Formula, Symmetry, Case, Method, Remark, Result
Cr substituting for Al at the 180° domain wall on (10-10) in wurtzite AlN, -, "zigzag inversion domain boundary (IDB*), charge state q = 0, one defect per 93 Å² of wall, planar wall motion", LDA on r2SCAN+rVV10 geometries, not checked against measurements, total barrier to moving the same area of domain wall with no defect present 2.976 eV
"Pt(MeCp)Me3 adsorbed on Si(100)-(2×1), with one OH and one H on each dimer, and every OH on the same side of the row", -, "non-dissociative adsorption, θ = 0.85 nm⁻²", r2SCAN+rVV10, not checked against measurements, "adsorption energy, defined as E(adsorbate/surface) − E(surface) − E(free adsorbate) -0.66 eV"
a free-standing (001) film of 6 cation layers cut from monoclinic (P21/c) Hf0.5Zr0.5O2, -, "Hf and Zr in alternate planes, with 2 HF taken up on each face per 27 Å² cell", r2SCAN+rVV10, not checked against measurements; sensitive to the arrangement of H, mean d(cation–OH) for OH bonded to 2 cations on the face with higher E_vac 2.11 Å; average Bader charge of OH bonded to 2 cations on the surface with the higher vacuum level -0.64 e
interstitial F at the Σ7 (321)[-111] symmetric tilt grain boundary in CsCl-type NiAl, -, 1.09 solute atoms per nm², PBEsol + Landauer transport, the same calculation in r2SCAN missed its lab check on pure metals' clean boundaries; may not be converged, solute contribution to the specific grain boundary resistance 0.099 fΩ m²; AR 0.809 fΩ m²; mean electron reflection probability 45.9 %; Landauer–Büttiker conductance per unit area 0.5674 ×10¹⁵ S/m²
"C at the Cu(111)/h-BN interface (coherent, 2 BN layers)", -, "lowest-energy interstitial position, area per solute 0.66 nm², commensurate at 1:1 surface cells, twist angle of 0°, in-plane strains of 0.7% and 0.7% in BN", r2SCAN+rVV10, "not checked against measurements; an idealized interface, with no sites tried inside the BN", segregation energy relative to an interstitial site in bulk Cu (negative = favorable segregation) -0.27 eV
amorphous indium gallium zinc oxide with an atomic ratio of In:Ga:Zn = 1:1:2, -, "Zn atom (bonded to 5 O; to 4 O without the defect; 2.65 Å from the defect) at interstitial H (charge +1; as a hydroxyl; nearest metals Zn at 2.5 Å, Zn at 2.6 Å, In at 2.7 Å, In at 2.8 Å and Ga at 2.9 Å)", LAK on r2SCAN geometries, such values missed their lab check; a learned potential made the glass; includes a lasting rearrangement of the glass, zinc-67 quadrupolar coupling C_Q -31.3 MHz
(101) twin interface in monoclinic HfO2, -, -, HSE, not checked against measurements, σGB (grain boundary energy) 0.604 J/m^2
CH3NC(CH3)NCH* + O* -> CH3NC(CH3)NC* + OH* on Cu (111), -, -, r2SCAN+rVV10//rev-vdW-DF2, the same calculation in rev-vdW-DF2 missed its lab check, energy barrier measured from the isolated adsorbed reactants 1.07 eV
low-density amorphous structure of InGaZnO4 at 4.75 grams per cubic centimetre, -, "O atom (bonded to 2 In, 1 Ga and 1 Zn at 1.88 to 2.36 Å), non-defective cell, melt-quench realization 1", r2SCAN with semicore states, such values missed their lab check; a learned potential made the glass, ¹⁷O quadrupolar coupling constant C_Q 4.17 MHz
cubic cobalt disilicide (CoSi2), "Fm-3m, cubic", Pd_{i} center, LAK + defect scattering theory, not checked against measurements, residual resistivity per atomic percent in the dilute limit 7.30 μΩ cm per at.%
monoclinic zirconium(IV) oxide, -, "F_{O}–Ge_{Zr}, O site (3 × Zr, 2.05–2.16 Å), q = -1", r²SCAN, such values missed their lab check, "initial-state O 1s BE shift vs. pristine bulk (one atom at 5.0 Å from the defect center, lower-valued of 2 distinct environments there) -0.31 eV; initial-state chemical shift of the oxygen 1s binding energy, referenced to the perfect lattice, for the atom with the higher value of 2 distinct kinds lying 5.0 Å from the centre of the defect -0.25 eV"
bare (0001)-oriented β-Si3N4 surface, -, "O atom (bonded to C, and to Si of the surface) of intact adsorbed CO, θ = 0.67 nm⁻²", r2SCAN ΔSCF on r2SCAN+rVV10 geometries, "not checked against measurements; the surface is metastable, as it has a lower form", "O 1s XPS shift due to initial-state effects, relative to C-bound O in CO vapor -0.44 eV"